Calculated properties

When a pair made of the hydrogen interstitial and the hydrogen interstitial in zincblende BAs (charge 0, atom: B with 1 H at 1.18 Å and 3 As at 2.03 to 2.04 Å, 1.2 Å from the defect) is calculated with PBEsol ΔSCF on r2SCAN geometries (remark: such values missed their lab check, which had only other elements), the EB(B 1s) − EB(B 1s, perfect crystal) is -0.91 eV.
We ran r2SCAN ΔSCF on r2SCAN+rVV10 geometries on a B atom (in B2H6; bonded to 4 H) of reacted B2H6 (rearranged) on amorphous Al₂O₃ bearing 7.2 OH groups per square nanometer (adsorbate coverage of 0.90 per nm²) (remark: not checked against measurements; one small patch, and a learned potential made the glass; the surface is metastable, as it has a lower form; other products may be lower) and found that its BE(B 1s) − BE(B 1s, B bonded to 4 H and B in B₂H₆ gas) is -3.21 eV, its initial-state B 1s binding energy shift with respect to B bound to 4 H and another B in gaseous B₂H₆ is -1.64 eV and its relaxation contribution to the B 1s chemical shift, referenced to boron bonded to 4 H and one B in the free B₂H₆ molecule is -1.57 eV.
When a B atom (in B2H5; bonded to 3 H and B, and to Si of the surface) of the adsorbed product of the step Si-H* + B2H6 → Si-B2H5* + H2 on silicon (100) surface in the 2×1 reconstruction with one hydrogen atom bonded to each dimer atom (adsorbate coverage of 0.85 per nm²) is calculated with r2SCAN ΔSCF on r2SCAN+rVV10 geometries (remark: not checked against measurements; the product may have lower forms; less sure, as electrons probably drifted into a level that the hole pulls down), the BE(B 1s) − BE(B 1s, B bonded to 4 H and B in B₂H₆ gas) is -2.23 eV and the relaxation contribution to the B 1s chemical shift, referenced to boron bonded to 4 H and one B in the free B₂H₆ molecule is -2.71 eV.
We ran HSE06 ΔSCF on r2SCAN geometries on B on Ga's site next to P on N's site in wurtzite GaN in P63mc (charge 0, atom: B with 3 N at 1.64 to 1.65 Å and 1 P at 1.96 Å, part of the defect) (remark: such values missed their lab check, which had only other elements) and found that its B 1s core-level binding energy shift relative to substitutional B on the Ga site in charge state 0 is -0.75 eV.
We ran PBEsol ΔSCF on r2SCAN+rVV10 geometries on a B atom (in BH2; bonded to 2 H, and to 3 Ru of the surface) of the adsorbed product of the step BH3 → BH2* + H* on clean Ru(0001) (adsorbate coverage of 0.99 per nm²) (remark: not checked against measurements; the product may have lower forms) and found that its ΔBE(B 1s) vs. B bonded to 3 H in gas-phase BH₃, after adding the work function Φ of the adsorbate-free surface is -4.26 eV.
We ran HSE06 ΔSCF on r2SCAN geometries on a nitrogen-on-boron antisite in zincblende BN (charge 0, atom: B with 4 N at 1.46 to 1.59 Å, 2.9 Å from the defect) (remark: such values missed their lab check, which had only other elements) and found that its EB(B 1s) − EB(B 1s, perfect crystal) is -0.72 eV.
We ran PBEsol ΔSCF on r2SCAN geometries on a pair made of the sodium interstitial and boron incorporated on the silicon sublattice in quartz (SiO₂) in P3₂21 (charge 0, atom: B with 4 O at 1.43 to 1.52 Å, part of the defect) (remark: such values missed their lab check, which had only other elements) and found that its B 1s core-level binding energy shift relative to substitutional B on the Si site in charge state -1 is 1.13 eV.
We ran RPBE ΔSCF on r2SCAN+rVV10 geometries on a B atom (bonded to 3 Cl, and to Al of the surface) of intact adsorbed BCl3 on clean Al(111) (adsorbate coverage of 0.91 per nm²) (remark: not checked against measurements) and found that its ΔBE(B 1s) vs. B bonded to 3 Cl in gas-phase BCl₃, after adding the work function Φ of the adsorbate-free surface is -4.68 eV.
We ran HSE06 ΔSCF on r2SCAN geometries on a pair made of substitutional phosphorus and substitutional boron in diamond-cubic Ge in Fd3̄m (at the measured lattice, charge 0, atom: B with 1 P at 2.06 Å and 3 Ge at 2.17 Å, part of the defect) (remark: such values missed their lab check, which had only other elements; one k-point can split like atoms by about 0.3 eV) and found that its B 1s core-level binding energy shift relative to substitutional B on the Ge site in charge state -1 is 0.69 eV.
We ran PBEsol ΔSCF on r2SCAN geometries on B on Si's site next to P on Si's site in 4H-SiC in P63mc (4H polytype, charge 0, on the Si site with 4 C at 1.89 to 1.90 Å and the Si site with 4 C at 1.88 to 1.89 Å, atom: B with 4 C at 1.74 to 1.84 Å, part of the defect) (remark: such values missed their lab check, which had only other elements) and found that its B 1s core-level binding energy shift relative to substitutional B on the Si site in charge state -1 is 0.49 eV.
We ran PBEsol ΔSCF on r2SCAN+rVV10 geometries on a B atom (bonded to 3 Cl, and to N of the surface) of intact adsorbed BCl3 on bare, unpassivated (100) TiN (adsorbate coverage of 0.86 per nm²) (remark: not checked against measurements) and found that its ΔBE(B 1s) vs. B bonded to 3 Cl in gas-phase BCl₃, after adding the work function Φ of the adsorbate-free surface is -4.16 eV.
When a B atom (in BBr2; bonded to 2 Br, and to 3 Cu of the surface) of reacted BBr3 (split into BBr2 (on Cu) and Br (on Cu)) on clean Cu(111) (adsorbate coverage of 1.14 per nm²) is calculated with RPBE ΔSCF on r2SCAN+rVV10 geometries (remark: not checked against measurements; other products may be lower), the ΔBE(B 1s) vs. B bonded to 3 Br in gas-phase BBr₃, after adding the work function Φ of the adsorbate-free surface is -4.31 eV.
We ran r2SCAN ΔSCF on r2SCAN+rVV10 geometries on a B atom (bonded to 3 Cl, and to Ir of the surface) of intact adsorbed BCl3 on clean Ir(111) (adsorbate coverage of 0.98 per nm²) (remark: not checked against measurements; at best metastable, as a reacted form is lower) and found that its ΔBE(B 1s) vs. B bonded to 3 Cl in gas-phase BCl₃, after adding the work function Φ of the adsorbate-free surface is -3.62 eV, its initial-state component of the B 1s XPS chemical shift with respect to B coordinated by 3 Cl in gaseous BCl₃, after addition of the adsorbate-free substrate's work function is -0.54 eV and its core-hole screening part of ΔEB(B 1s) relative to B coordinated by 3 Cl in BCl₃(g), with the adsorbate-free work function Φ added is -3.08 eV.
When interstitial B in monoclinic HfO2 in P21/c (charge +3, atom: B with 4 O at 1.43 to 1.52 Å and 3 Hf at 2.36 to 2.56 Å, part of the defect) is calculated with PBEsol ΔSCF on r2SCAN geometries (remark: such values missed their lab check, which had only other elements), the B 1s core-level binding energy shift relative to substitutional B on the Hf site in charge state -1 is 1.34 eV.
When a B atom (bonded to 3 Cl, and to O of the surface) of intact adsorbed BCl3 on amorphous InGaZnO₄ bearing 6.9 OH groups per square nanometer (adsorbate coverage of 0.86 per nm²) is calculated with HSE06 ΔSCF on r2SCAN+rVV10 geometries (remark: not checked against measurements; one small patch, and a learned potential made the glass; the surface is metastable, as it has a lower form; a bond of the surface opens), the XPS chemical shift of B 1s vs. B bonded to 3 Cl in BCl₃(g) is -2.47 eV.
When a B atom (bonded to 3 H, and to N of the surface) of intact adsorbed BH3 on (0001) surface of β-Si₃N₄ with NH₂ and NH coverages of 6.0 and 6.0 nm⁻² (adsorbate coverage of 0.67 per nm²) is calculated with HSE06 ΔSCF on r2SCAN+rVV10 geometries (remark: not checked against measurements), the XPS chemical shift of B 1s vs. B bonded to 3 H in BH₃(g) is -5.87 eV.
We ran r2SCAN ΔSCF on a pair made of fluorine incorporated on the oxygen sublattice and boron incorporated on the silicon sublattice in sinoite (Si₂N₂O) (charge 0, atom: B with 3 N at 1.48 to 1.49 Å, part of the defect) (remark: such values missed their lab check, which had only other elements) and found that its B 1s core-level binding energy shift relative to substitutional B on the Si site in charge state -1 is 0.29 eV, its initial-state term of ΔEB(B 1s) (reference: B on the Si site, defect charge -1) is 0.45 eV and its final-state screening term in ΔEB(B 1s) relative to B_Si(q = -1) is -0.16 eV.
When a B atom (bonded to 3 C, and to 3 Rh of the surface) of intact adsorbed BMe3 on clean Rh(111) (adsorbate coverage of 1.01 per nm²) is calculated with r2SCAN ΔSCF on r2SCAN+rVV10 geometries (remark: not checked against measurements), the core-level B 1s binding-energy shift (relative to B bonded to 3 C in gaseous BMe3, after adding the adsorbate-free surface's work function) is -2.04 eV, the initial-state part of the B 1s shift (relative to B bonded to 3 C in gaseous BMe3, after adding the adsorbate-free surface's work function) is 1.64 eV and the final-state (screening) part of the B 1s shift (relative to B bonded to 3 C in gaseous BMe3, after adding the adsorbate-free surface's work function) is -3.68 eV.
When a B atom (in B2H5; bonded to 3 H and B, and to Si and Ni of the surface) of reacted B2H6 (split into B2H5 (on Ni and Si) and H (on Si)) on pristine (010) facet of Pnma NiSi (smallest lattice constant b) (adsorbate coverage of 0.89 per nm²) is calculated with r2SCAN ΔSCF on r2SCAN+rVV10 geometries (remark: not checked against measurements; the thin slab distorts; the surface is metastable, as it has a lower form; other products may be lower), the B 1s core-level shift (CLS) referenced to B with 4 H and one B as neighbors in the free B₂H₆ molecule, with the surface's pre-adsorption work function added is -2.28 eV, the initial-state contribution to the B 1s core-level shift relative to B bonded to 4 H and B in gas-phase B₂H₆ (work function of the adsorbate-free surface added) is 1.39 eV and the final-state contribution to the B 1s core-level shift relative to B bonded to 4 H and B in gas-phase B₂H₆ after adding the work function of the adsorbate-free surface is -3.67 eV.
We ran r2SCAN ΔSCF on a pair made of the hydrogen interstitial and boron incorporated on the magnesium sublattice in periclase (MgO) (charge +2, atom: B with 3 O at 1.39 to 1.40 Å and 3 Mg at 2.39 to 2.42 Å, part of the defect) (remark: such values missed their lab check, which had only other elements) and found that its B 1s core-level binding energy shift relative to substitutional B on the Mg site in charge state +1 is 0.30 eV, its initial-state term of ΔEB(B 1s) (reference: B on the Mg site, defect charge +1) is 0.29 eV and its final-state screening term in ΔEB(B 1s) relative to B_Mg(q = +1) is 0.01 eV.
When a B atom (bonded to 3 Cl) of intact adsorbed BCl3 on bare, unpassivated (110) RuAl (adsorbate coverage of 1.00 per nm²) is calculated with r2SCAN ΔSCF on r2SCAN+rVV10 geometries (remark: not checked against measurements; at best metastable, as a reacted form is lower), the ΔBE(B 1s) vs. B bonded to 3 Cl in gas-phase BCl₃, after adding the work function Φ of the adsorbate-free surface is -3.59 eV, the initial-state component of the B 1s XPS chemical shift with respect to B coordinated by 3 Cl in gaseous BCl₃, after addition of the adsorbate-free substrate's work function is 0.79 eV and the core-hole screening part of ΔEB(B 1s) relative to B coordinated by 3 Cl in BCl₃(g), with the adsorbate-free work function Φ added is -4.38 eV.
When boron incorporated on the silicon sublattice in zincblende SiGe in F4̄3m (an ordered alloy, charge -1, atom: B with 4 Ge at 2.14 to 2.15 Å, part of the defect) is calculated with HSE06 ΔSCF on r2SCAN geometries (remark: such values missed their lab check, which had only other elements; metastable, as the same atoms form a lower defect; one k-point can split like atoms by about 0.3 eV), the B 1s core-level binding energy shift relative to substitutional B on the Ge site in charge state -1 is 0.41 eV.
When a B atom (bonded to 3 N at 1.44 Å; 1.8 Å into the h-BN from the interface) in a stack of h-BN on monolayer MoS2 is calculated with PBEsol ΔSCF on HSE06+D3(BJ) geometries (remark: atoms' shifts narrowly missed their lab check; one small model of the interface), the core-level B 1s binding-energy shift (relative to the mean line inside the h-BN) is -0.08 eV, the initial-state part of the B 1s shift (relative to the mean line inside the h-BN) is 0.00 eV and the final-state (screening) part of the B 1s shift (relative to the mean line inside the h-BN) is -0.08 eV.
We ran r2SCAN ΔSCF on B on Al's site next to Si on Al's site in wurtzite AlN in P63mc (charge +1, atom: B with 3 N at 1.55 Å, part of the defect) (remark: such values missed their lab check, which had only other elements) and found that its B 1s core-level binding energy shift relative to substitutional B on the Al site in charge state 0 is 0.65 eV, its initial-state term of ΔEB(B 1s) (reference: B on the Al site, defect charge 0) is 0.57 eV and its final-state screening term in ΔEB(B 1s) relative to B_Al(q = 0) is 0.08 eV.
When a pair made of substitutional nitrogen and substitutional boron in cubic C in Fd3̄m (charge 0, atom: B with 3 C at 1.57 Å and 1 N at 1.60 Å, part of the defect) is calculated with HSE06 ΔSCF on r2SCAN geometries (remark: such values missed their lab check, which had only other elements), the B 1s core-level binding energy shift relative to substitutional B on the C site in charge state -1 is 2.27 eV.